Computed values

According to r2SCAN+rVV10, one Pd atom on free-standing monolayer 1H-WSe2 with two neighbouring empty Se columns (at the transition state for passing through) has a ΔE_def(sheet) of 3.08 eV.
At the r2SCAN+rVV10 level, single Pt adatom on a free-standing pristine GaS monolayer (at the highest point of the minimum-energy path through the sheet) shows a ΔE_def(sheet) of 3.16 eV.